Simulation summary

Formula; Space group; System; Theory; Remark; Defect formation energy [eV]
K3Ag2F7; No. 68; neutral silver vacancy defect, relative to the pure elements, supercell of 24 atoms; MS-B86bl; doubtful: it includes the strain energy of another functional's geometry; 1.34
HfZr3Se6Te2; No. 156; neutral selenium vacancy defect (site 2 of 6), relative to the pure elements, supercell of 36 atoms; r2SCAN+D3(BJ); -; 4.22
Pt2Ni12Si7; No. 174; neutral platinum vacancy defect (site 1 of 2), relative to the pure elements, supercell of 42 atoms; HSE06 hybrid DFT; doubtful: it includes the strain energy of another functional's geometry; 1.50
B3N2P; C222; neutral N-on-P antisite, 24-atom cell, from the pure elements; r2SCAN+D4; -; -2.61
Hf2RuSi2; No. 127; neutral ruthenium-on-silicon antisite, relative to the pure elements, supercell of 30 atoms; DFT (PBEsol); -; 2.46
K4Ta3NbO12; No. 229; neutral oxygen vacancy defect (next to 2 Ta), relative to the pure elements, supercell of 40 atoms; N12; doubtful: it includes the strain energy of another functional's geometry; 5.88
AgCrTiS4; No. 3; neutral chromium-on-titanium antisite (site 1 of 2), relative to the pure elements, supercell of 28 atoms; PET-OMat-S (machine-learned potential); -; 2.02
TiNi5Cu2; No. 139; neutral nickel vacancy defect (next to 8 Ni and 4 Ti), relative to the pure elements, supercell of 32 atoms; r2SCAN meta-GGA; -; 1.84
DyIr2Si2; I4/mmm; neutral Ir vacancy, 25-atom cell, from the pure elements; DFT (PBEsol); -; 2.51
MgAg3Ga3; No. 148; neutral silver-on-magnesium antisite, relative to the pure elements, supercell of 28 atoms; HSE06 hybrid DFT; doubtful: it includes the strain energy of another functional's geometry; 0.60
Sc3MnAl3Si2; No. 157; neutral silicon-on-aluminum antisite, relative to the pure elements, supercell of 27 atoms; HSE06 hybrid DFT; "not the ground state; doubtful: it includes the strain energy of another functional's geometry"; 0.33
UAs; Pm-3m; neutral As vacancy, 32-atom cell, As-rich; DFT-LDA; doubtful: it includes the strain energy of another functional's geometry; 3.02
H6Cu3NiO6Cl2; No. 166; neutral interstitial oxygen, relative to the pure elements, supercell of 36 atoms; DFT (PBEsol); doubtful; 0.81
TaNb3P4; Cm; neutral Ta-on-Nb antisite (site 2 of 3), 24-atom cell, from the pure elements; optB88-vdW; doubtful: it includes the strain energy of another functional's geometry; 0.05
ZrCo4Au; No. 216; neutral gold vacancy defect, relative to the pure elements, supercell of 24 atoms; WC; doubtful: it includes the strain energy of another functional's geometry; 2.95
Ti2NiAl; No. 139; neutral nickel vacancy defect, relative to the pure elements, supercell of 32 atoms; HSE06 hybrid DFT; doubtful: it includes the strain energy of another functional's geometry; 1.39
CaAl2Se4; Cccm; neutral Al interstitial, 28-atom cell, from the pure elements; SCAN+rVV10; doubtful: it includes the strain energy of another functional's geometry; 2.75
TaSnPt2Se8; Pm; neutral Ta-on-Pt antisite (site 1 of 2), 24-atom cell, from the pure elements; MACE-MPA-0 (machine-learned potential); doubtful: it includes the strain energy of another functional's geometry; -1.00
Ba2Sn3S8; No. 12; neutral tin vacancy defect (site 2 of 2), relative to the pure elements, supercell of 26 atoms; DFT (PBEsol); -; 2.14
PbSiO3; No. 13; neutral lead vacancy defect (site 3 of 3), relative to the pure elements, supercell of 60 atoms; rSCAN; doubtful: it includes the strain energy of another functional's geometry; 5.16
TaNbP2; Pc; neutral P interstitial, 32-atom cell, from the pure elements; vdW-DF3-opt2; doubtful: it includes the strain energy of another functional's geometry; 3.73
Nb3WSi2C6; No. 156; neutral silicon vacancy defect (site 1 of 2), relative to the pure elements, supercell of 36 atoms; revTPSS; doubtful: it includes the strain energy of another functional's geometry; 3.99
Ru3CoRh2Al6; No. 65; neutral ruthenium vacancy defect (site 2 of 2), relative to the pure elements, supercell of 36 atoms; HSE06 hybrid DFT; doubtful: it includes the strain energy of another functional's geometry; 2.38
Sc6NiZn5; Cmmm; neutral Zn-on-Sc antisite (next to 1 Ni, 6 Sc and 7 Zn), 36-atom cell, from the pure elements; vdW-DF; doubtful: it includes the strain energy of another functional's geometry; 0.37
Al2NP; No. 31; neutral nitrogen vacancy defect, relative to the pure elements, supercell of 32 atoms; r2SCAN meta-GGA; -; 4.46
VCrPd6; No. 123; neutral chromium-on-palladium antisite (next to 4 Cr and 8 Pd), relative to the pure elements, supercell of 32 atoms; HSE06 hybrid DFT; doubtful: it includes the strain energy of another functional's geometry; 0.04
HfZr3S4Se4; P1; neutral Se interstitial, 24-atom cell, from the pure elements; r2SCAN meta-GGA; doubtful: it includes the strain energy of another functional's geometry; 1.90
ordered Ga0.25Al0.75As; No. 160; neutral aluminum vacancy defect (site 2 of 6), relative to the pure elements, supercell of 48 atoms; HSE06 hybrid DFT; doubtful: it includes the strain energy of another functional's geometry; 5.04
Fe2ZnGa; No. 123; neutral iron vacancy defect, relative to the pure elements, supercell of 32 atoms; MACE-MPA-0 (machine-learned potential); -; 0.67
Hf2ZrTi2S10; No. 164; neutral titanium vacancy defect, relative to the pure elements, supercell of 45 atoms; r2SCAN+D3(BJ); -; 5.95
La2BiSbTe2; No. 115; neutral bismuth-on-tellurium antisite, relative to the pure elements, supercell of 24 atoms; MACE-MPA-0 (machine-learned potential); -; 1.77
InGa3Al3Sb7; Imm2; neutral Ga vacancy (site 1 of 3), 28-atom cell, from the pure elements; HSE06 hybrid DFT; doubtful: it includes the strain energy of another functional's geometry; 3.08